When NH2NH on the hfac-covered Rh(211) surface (1.7 hfac nm⁻²) (1.78 nm² cell, hfac: hexafluoroacetylacetonate) is calculated with r²SCAN+rVV10//rev-vdW-DF2 (remark: the same calculation in rev-vdW-DF2 missed its lab check on clean surfaces; the layer rearranges into a higher form than its reference, and a lower one may exist; the layer has a lower arrangement that the search missed; the search may have missed a lower arrangement of the layer; the slab's lower magnetic state isn't used; the clean surface's cell may differ in width), the ΔΔE_ads vs. clean surface (positive = weaker binding) is -0.15 eV.
We ran optB88-vdW//rev-vdW-DF2 on SiH3SiH2SiH2 adsorbed on Ru/Si-terminated CsCl-type RuSi(110) precovered with 14.4 Si per nm² (0.97 nm² cell) (remark: the same calculation in rev-vdW-DF2 missed its lab check on clean surfaces; the surface itself rearranges; an adsorbate has partly split) and found that its ΔΔE_ads vs. clean surface (positive = weaker binding) is 2.21 eV.
We ran optB88-vdW//rev-vdW-DF2 on Al(CH3CH(CH2)CH3)3 adsorbed on Al/Sc-terminated Al3Sc(111) precovered with 2.0 (MeCp) per nm² (surface cell area 2.03 nm²) (remark: the same calculation in rev-vdW-DF2 missed its lab check on clean surfaces; it binds differently on the clean surface) and found that its ΔΔE_ads vs. clean surface (positive = weaker binding) is 0.03 eV.
We ran rev-vdW-DF2 on Ru(acac)2(CO)2 adsorbed on Ru(10-15) precovered with 8.9 H per nm² (1.69 nm² cell, acac: acetylacetonate) (remark: this method missed its lab check on clean surfaces; an adsorbed state may be short-lived; it binds differently on the clean surface) and found that its ΔΔE_ads vs. clean surface (positive = weaker binding) is 1.05 eV.
When NH3 adsorbed on Mo(110) precovered with 1.1 PhMe per nm² (surface cell area 1.75 nm²) is calculated with RPBE//rev-vdW-DF2 (remark: the same calculation in rev-vdW-DF2 missed its lab check on clean surfaces; the clean surface's cell may differ in width), the ΔΔE_ads vs. clean surface (positive = weaker binding) is 0.21 eV.
We ran RPBE//rev-vdW-DF2 on TiF adsorbed on Al-terminated γ-TiAl(110) precovered with 17.5 Al per nm² (surface cell area 1.37 nm²) (remark: the same calculation in rev-vdW-DF2 missed its lab check on clean surfaces; may include the slab's own magnetism) and found that its ΔΔE_ads vs. clean surface (positive = weaker binding) is 0.04 eV.
We ran r²SCAN+rVV10//rev-vdW-DF2 on Ni(CH2CHCH2)2 on CH2CHCH2-covered, Si-terminated NiSi2(111) (CH2CHCH2 coverage 5.2 nm⁻²) (surface cell area 1.15 nm²) (remark: the same calculation in rev-vdW-DF2 missed its lab check on clean surfaces; the surface itself rearranges; it may split as it lands; the layer has a lower arrangement that the search missed; the search may have missed a lower arrangement of the layer; it binds differently on the clean surface) and found that its ΔΔE_ads vs. clean surface (positive = weaker binding) is 2.55 eV.
We ran r²SCAN+rVV10//rev-vdW-DF2 on SiH3Cl on Mo3Si(110) with Si termination and an Mo precoverage of 17.7 per nm² (surface cell area 1.35 nm²) (remark: the same calculation in rev-vdW-DF2 missed its lab check on clean surfaces; an adsorbed state may be short-lived; it may split as it lands; it binds differently on the clean surface) and found that its ΔΔE_ads vs. clean surface (positive = weaker binding) is 0.73 eV.
We ran r²SCAN+rVV10//rev-vdW-DF2 on Ru(C6H6)(chd) adsorbed on Al-terminated RuAl(100) precovered with 16.1 H per nm² (1.61 nm² cell, chd: 1,3-cyclohexadiene) (remark: the same calculation in rev-vdW-DF2 missed its lab check on clean surfaces; it binds differently on the clean surface) and found that its ΔΔE_ads vs. clean surface (positive = weaker binding) is -1.30 eV.
We ran optB88-vdW//rev-vdW-DF2 on Cu(P(CH3)3)Cp adsorbed on Al-terminated θ-CuAl2(001) precovered with 6.6 CH3 per nm² (1.83 nm² cell) (remark: the same calculation in rev-vdW-DF2 missed its lab check on clean surfaces; it binds differently on the clean surface) and found that its ΔΔE_ads vs. clean surface (positive = weaker binding) is 1.05 eV.
We ran optB88-vdW//rev-vdW-DF2 on Ti(CH3)Cl3 adsorbed on Al-terminated Al3Ti(110) precovered with 10.0 Cl per nm² (1.4 nm² cell) (remark: the same calculation in rev-vdW-DF2 missed its lab check on clean surfaces; the surface itself rearranges; an adsorbed state may be short-lived; the layer has a lower arrangement that the search missed; may include a further rebuilding of the surface; the clean surface was searched harder than the layer; it binds differently on the clean surface) and found that its ΔΔE_ads vs. clean surface (positive = weaker binding) is 1.66 eV.
We ran rev-vdW-DF2 on NH2NH coadsorbed with acac on Ir(211) (acac preadsorbed at 1.6 nm⁻²) (1.82 nm² cell, acac: acetylacetonate) (remark: this method missed its lab check on clean surfaces; the layer rearranges into a higher form than its reference, and a lower one may exist; the layer has a lower arrangement that the search missed; the search may have missed a lower arrangement of the layer; the clean surface's cell may differ in width) and found that its ΔΔE_ads vs. clean surface (positive = weaker binding) is 0.14 eV.